Calculated properties

the reaction RhCl(PF3)2* + BH2* → Rh(PF3)2* + BH2Cl* on Rh(100)
functional: harmonic transition-state theory on rev-vdW-DF2
remark: this method missed its lab check on barriers; a bond is so stretched that an adsorbate may be little more than its pieces; only an estimate, as no saddle converged; further bonds break past the saddle
log10 of the forward rate constant in s⁻¹ at 200 °C, per site at unit coverages: 2.1
log10 of the forward rate constant in s⁻¹ at 300 °C, per site at unit coverages: 3.9
log10 of the forward rate constant in s⁻¹ at 400 °C, per site at unit coverages: 5.2

reaction Ru(Me-amd)(CO)2* → Ru(Me-amd)(CO)* + CO* on Ru(0001), Me-amd: N,N'-dimethylacetamidinate
functional: harmonic transition-state theory on r2SCAN+rVV10//rev-vdW-DF2
remark: the same calculation in rev-vdW-DF2 missed its lab check on barriers; a ligand is bound by another atom than usual
log10(k_f/s⁻¹) at 200 °C: 8.0
log10(k_f/s⁻¹) at 300 °C: 9.0
log10(k_f/s⁻¹) at 400 °C: 9.6

reaction Al(N(CH3)2)2(Me-amd)* → Al(N(CH3)2)2* + Me-amd* on Al-terminated NiAl(100), Me-amd: N,N'-dimethylacetamidinate
functional: harmonic transition-state theory on optB88-vdW//rev-vdW-DF2
remark: the same calculation in rev-vdW-DF2 missed its lab check on barriers; the barrier may be far too high, as the path may not begin at the reactant's lowest pose
log10(k_f/s⁻¹) at 200 °C: 6.2
log10(k_f/s⁻¹) at 300 °C: 7.4
log10(k_f/s⁻¹) at 400 °C: 8.3
log10 of the reverse reaction rate per site in s⁻¹ at unit coverages and 300 °C: 5.3
reactive sticking coefficient at 300 °C (log10): 0.0

CH3CH(CH3)OH* → CH3CH(CH2)OH* + H* on Mo(110) precovered with 5.3 I/nm², surface cell area 1.12 nm²
functional: harmonic transition-state theory on optB88-vdW//rev-vdW-DF2
remark: the same calculation in rev-vdW-DF2 missed its lab check on clean surfaces' barriers; the barrier may be too high, as the path starts above the reactants' lowest state; may be too fast, as any rise to the separated fragments isn't counted
log10(k_f/s⁻¹) at 200 °C: 0.4
log10(k_f/s⁻¹) at 300 °C: 2.5
log10(k_f/s⁻¹) at 400 °C: 3.9
log₁₀ of the reaction probability per gas-surface collision at 300 °C, without blocking by the layer: -8.0

Ni(PF3)4* dissociation to Ni(PF3)3* and PF3* on the mixed Ni/Si termination of NiSi(010) (b < a < c setting)
functional: harmonic transition-state theory on optB88-vdW//rev-vdW-DF2
remark: the same calculation in rev-vdW-DF2 missed its lab check on barriers; the surface itself rearranges; only an estimate, as no saddle converged
log10(k_f/s⁻¹) at 200 °C: -2.4
log10(k_f/s⁻¹) at 300 °C: 0.2
log10(k_f/s⁻¹) at 400 °C: 2.0
log10 of the reverse reaction rate per site in s⁻¹ at unit coverages and 300 °C: -11.8
reactive sticking coefficient at 300 °C (log10): -12.2

CH3CH(CH3)OH* → CH3CH(CH2)OH* + H* on Ir(111) precovered with 7.8 Cl/nm², surface cell area 1.03 nm²
functional: harmonic transition-state theory on r2SCAN+rVV10//rev-vdW-DF2
remark: the same calculation in rev-vdW-DF2 missed its lab check on clean surfaces' barriers; the layer rearranges into a higher form than its reference, and a lower one may exist; the search may have missed a lower arrangement of the layer; may be too fast, as any rise to the separated fragments isn't counted
log10(k_f/s⁻¹) at 200 °C: 2.3
log10(k_f/s⁻¹) at 300 °C: 4.0
log10(k_f/s⁻¹) at 400 °C: 5.2
log₁₀ of the reaction probability per gas-surface collision at 300 °C, without blocking by the layer: -7.9

loss of one F atom from adsorbed AlFI2 to the surface, forming AlI2* and F*, on Al-terminated Ni2Al3(10-11)
functional: harmonic transition-state theory on r2SCAN+rVV10//rev-vdW-DF2
remark: the same calculation in rev-vdW-DF2 missed its lab check on barriers
log10(k_f/s⁻¹) at 200 °C: 6.3
log10(k_f/s⁻¹) at 300 °C: 7.4
log10(k_f/s⁻¹) at 400 °C: 8.2
log10 of the reverse reaction rate per site in s⁻¹ at unit coverages and 300 °C: 9.9
reactive sticking coefficient at 300 °C (log10): 0.0

the reaction Sc(cyclo[CCHCHCHCH])(Cp)* → Sc(Cp)* + cyclo[CCHCHCHCH]* on Sc/Si-terminated ScSi(010) (axes c < a < b)
functional: harmonic transition-state theory on optB88-vdW//rev-vdW-DF2
remark: the same calculation in rev-vdW-DF2 missed its lab check on barriers; a much lower path may exist; no saddle, and the path may rise further
log10(k_f/s⁻¹) at 200 °C: -8.9
log10(k_f/s⁻¹) at 300 °C: -4.9
log10(k_f/s⁻¹) at 400 °C: -2.1
log10 of the reverse reaction rate per site in s⁻¹ at unit coverages and 300 °C: 7.9

the reaction SiH2Cl2* → SiH2Cl* + Cl* on Si-terminated NbSi2(10-12) precovered with 7.8 CH3O per nm², 1.53 nm² cell
functional: harmonic transition-state theory on RPBE//rev-vdW-DF2
remark: the surface itself rearranges; an adsorbed state may be short-lived; it may split as it lands; the layer rearranges into a higher form than its reference, and a lower one may exist; only an estimate, as no saddle converged; further bonds break past the saddle; the reactant is unbound in this method, so this means little
log10(k_f/s⁻¹) at 200 °C: -18.4
log10(k_f/s⁻¹) at 300 °C: -13.4
log10(k_f/s⁻¹) at 400 °C: -9.8

CoH(PF3)4* → Co(PF3)4* + H* step on Si-terminated CoSi2(111) at a CH3 precoverage of 4.0 nm⁻², surface cell area 1.49 nm²
functional: harmonic transition-state theory on RPBE//rev-vdW-DF2
remark: the saddle has no imaginary mode on a rigid slab; may be too fast, as any rise to the separated fragments isn't counted; the reactant is unbound in this method, so this means little
log10(k_f/s⁻¹) at 200 °C: 6.9
log10(k_f/s⁻¹) at 300 °C: 7.9
log10(k_f/s⁻¹) at 400 °C: 8.6

the reaction Al(CH3)2Cl* + CuCl* → Al(CH3)2Cl2* + Cu* on Al/Cu-terminated θ-CuAl2(101)
functional: harmonic transition-state theory on rev-vdW-DF2
remark: this method missed its lab check on barriers; the surface itself rearranges; the path's real top is probably higher; only an estimate, as no saddle converged
log10 of the forward rate constant in s⁻¹ at 200 °C, per site at unit coverages: 7.3
log10 of the forward rate constant in s⁻¹ at 300 °C, per site at unit coverages: 8.1
log10 of the forward rate constant in s⁻¹ at 400 °C, per site at unit coverages: 8.7
log10 of the reverse reaction rate per site in s⁻¹ at unit coverages and 300 °C: 10.0

reaction Hf(CpH)(NH2)Cl* → Hf(CpH)Cl* + NH2* on Hf/N-terminated HfN(100)
functional: harmonic transition-state theory on rev-vdW-DF2
remark: this method missed its lab check on barriers
log10(k_f/s⁻¹) at 200 °C: 0.2
log10(k_f/s⁻¹) at 300 °C: 2.4
log10(k_f/s⁻¹) at 400 °C: 3.9
log10 of the reverse reaction rate per site in s⁻¹ at unit coverages and 300 °C: 10.4

the reaction chd* → cyclo[CH2CHCHCHCHCH]* + H* on Al/Ru-terminated RuAl(110), chd: 1,3-cyclohexadiene
functional: harmonic transition-state theory on rev-vdW-DF2
remark: this method missed its lab check on barriers
log10(k_f/s⁻¹) at 200 °C: 11.7
log10(k_f/s⁻¹) at 300 °C: 11.9
log10(k_f/s⁻¹) at 400 °C: 12.0
log10 of the reverse reaction rate per site in s⁻¹ at unit coverages and 300 °C: 6.9
reactive sticking coefficient at 300 °C (log10): 0.0

the reaction SiH4* → SiH3* + H* on Si-terminated NiSi2(111) precovered with 7.8 Cl per nm², 1.15 nm² cell
functional: harmonic transition-state theory on optB88-vdW//rev-vdW-DF2
remark: the same calculation in rev-vdW-DF2 missed its lab check on clean surfaces' barriers; the surface itself rearranges; the layer rearranges into a higher form than its reference, and a lower one may exist
log10(k_f/s⁻¹) at 200 °C: -8.6
log10(k_f/s⁻¹) at 300 °C: -5.3
log10(k_f/s⁻¹) at 400 °C: -2.9
log10 of the reverse reaction rate per site in s⁻¹ at unit coverages and 300 °C: 7.0
log₁₀ of the reaction probability per gas-surface collision at 300 °C, without blocking by the layer: -16.9